Simulation summary

r2SCAN meta-GGA gives Ag5PtZn6 (Immm) (remark: metallic, and in good metals electrons carry most of the heat) a bulk modulus divided by modulus of rigidity of 4.04, a longitudinal wave speed c_L of 3.85 km/s, a v_t of 1.66 km/s, a mean acoustic wave velocity of 1.87 km/s, a Debye characteristic temperature of 225 K and a minimum phonon thermal conductivity of 0.65 W m-1 K-1.
r2SCAN meta-GGA gives MgO4PdZn (Imma) a bulk modulus divided by modulus of rigidity of 2.40, a longitudinal wave speed c_L of 6.61 km/s, a v_t of 3.42 km/s, a mean acoustic wave velocity of 3.83 km/s, a Debye characteristic temperature of 516 K and a minimum phonon thermal conductivity of 1.5 W m-1 K-1.
r2SCAN meta-GGA predicts that C5Hf6N (C2/m) (remark: metallic, and in good metals electrons carry most of the heat) has a bulk modulus divided by modulus of rigidity of 1.23, a longitudinal wave speed c_L of 6.41 km/s, a v_t of 4.00 km/s, a mean acoustic wave velocity of 4.41 km/s, a Debye characteristic temperature of 568 K and a minimum phonon thermal conductivity of 1.5 W m-1 K-1.
r2SCAN meta-GGA gives FeSiSm (P4/nmm) (remark: metallic, and in good metals electrons carry most of the heat) a bulk modulus divided by modulus of rigidity of 1.94, a longitudinal wave speed c_L of 4.60 km/s, a v_t of 2.55 km/s, a mean acoustic wave velocity of 2.84 km/s, a Debye characteristic temperature of 316 K and a minimum phonon thermal conductivity of 0.76 W m-1 K-1.
r2SCAN meta-GGA predicts that Sr2AlO3F (P4/nmm) has a bulk modulus divided by modulus of rigidity of 1.77, a longitudinal wave speed c_L of 6.50 km/s, a v_t of 3.69 km/s, a mean acoustic wave velocity of 4.11 km/s, a Debye characteristic temperature of 519 K and a minimum phonon thermal conductivity of 1.4 W m-1 K-1.
r2SCAN meta-GGA gives Ho2Pt (Pnma) (remark: metallic, and in good metals electrons carry most of the heat) a bulk modulus divided by modulus of rigidity of 3.02, a longitudinal wave speed c_L of 3.07 km/s, a v_t of 1.47 km/s, a mean acoustic wave velocity of 1.65 km/s, a Debye characteristic temperature of 170 K and a minimum phonon thermal conductivity of 0.40 W m-1 K-1.
r2SCAN meta-GGA predicts that CuCd2GaS4 (Cm) has a bulk modulus divided by modulus of rigidity of 2.85, a longitudinal wave speed c_L of 4.52 km/s, a v_t of 2.21 km/s, a mean acoustic wave velocity of 2.48 km/s, a Debye characteristic temperature of 264 K and a minimum phonon thermal conductivity of 0.64 W m-1 K-1.
r2SCAN meta-GGA predicts that Ba2Cu3NaO6 (Fmmm) has a bulk modulus divided by modulus of rigidity of 2.44, a longitudinal wave speed c_L of 4.72 km/s, a v_t of 2.43 km/s, a mean acoustic wave velocity of 2.72 km/s, a Debye characteristic temperature of 333 K and a minimum phonon thermal conductivity of 0.90 W m-1 K-1.
r2SCAN meta-GGA gives IrO6SrTe (P-31c) a bulk modulus divided by modulus of rigidity of 2.28, a longitudinal wave speed c_L of 5.06 km/s, a v_t of 2.66 km/s, a mean acoustic wave velocity of 2.98 km/s, a Debye characteristic temperature of 366 K and a minimum phonon thermal conductivity of 0.98 W m-1 K-1.
r2SCAN meta-GGA predicts that Au3Ga4IrSr2 (P-4m2) (remark: metallic, and in good metals electrons carry most of the heat) has a bulk modulus divided by modulus of rigidity of 3.37, a longitudinal wave speed c_L of 3.39 km/s, a v_t of 1.57 km/s, a mean acoustic wave velocity of 1.76 km/s, a Debye characteristic temperature of 192 K and a minimum phonon thermal conductivity of 0.48 W m-1 K-1.
r²SCAN+rVV10 gives As4BiSn3 (Cmmm) (remark: metallic, and in good metals electrons carry most of the heat) a bulk modulus divided by modulus of rigidity of 1.87, a longitudinal wave speed c_L of 4.13 km/s, a v_t of 2.31 km/s, a mean acoustic wave velocity of 2.57 km/s, a Debye characteristic temperature of 264 K and a minimum phonon thermal conductivity of 0.58 W m-1 K-1.
r2SCAN meta-GGA gives LuMo4Na5O16 (I41/a) a bulk modulus divided by modulus of rigidity of 2.34, a longitudinal wave speed c_L of 4.61 km/s, a v_t of 2.40 km/s, a mean acoustic wave velocity of 2.69 km/s, a Debye characteristic temperature of 333 K and a minimum phonon thermal conductivity of 0.91 W m-1 K-1.
r2SCAN meta-GGA predicts that Mo6Se8Tl (R-3) (remark: metallic, and in good metals electrons carry most of the heat) has a bulk modulus divided by modulus of rigidity of 2.34, a longitudinal wave speed c_L of 3.16 km/s, a v_t of 1.65 km/s, a mean acoustic wave velocity of 1.84 km/s, a Debye characteristic temperature of 195 K and a minimum phonon thermal conductivity of 0.45 W m-1 K-1.
r2SCAN meta-GGA predicts that Zr4Fe (I4/m) (remark: metallic, and in good metals electrons carry most of the heat) has a bulk modulus divided by modulus of rigidity of 3.02, a longitudinal wave speed c_L of 4.50 km/s, a v_t of 2.16 km/s, a mean acoustic wave velocity of 2.42 km/s, a Debye characteristic temperature of 264 K and a minimum phonon thermal conductivity of 0.65 W m-1 K-1.
r2SCAN meta-GGA predicts that rock salt MgO has a bulk modulus divided by modulus of rigidity of 1.24, a longitudinal wave speed c_L of 9.82 km/s, a v_t of 6.13 km/s, a mean acoustic wave velocity of 6.75 km/s, a Debye characteristic temperature of 956 K and a minimum phonon thermal conductivity of 2.8 W m-1 K-1. As measured, MgO (Fm-3m) has a longitudinal speed of sound of 9.661 km/s (periclase, polycrystal, 298 K, ultrasonic interferometry), a transverse speed of sound of 6.051 km/s (rock salt, 298 K, Hill average from single-crystal constants, ultrasonic pulse) and a Debye temperature of 946 K (periclase, single crystal).
r2SCAN meta-GGA predicts that ThMn12-type Fe12Y (remark: metallic, and in good metals electrons carry most of the heat) has a bulk modulus divided by modulus of rigidity of 2.07, a longitudinal wave speed c_L of 5.60 km/s, a v_t of 3.03 km/s, a mean acoustic wave velocity of 3.38 km/s, a Debye characteristic temperature of 426 K and a minimum phonon thermal conductivity of 1.2 W m-1 K-1.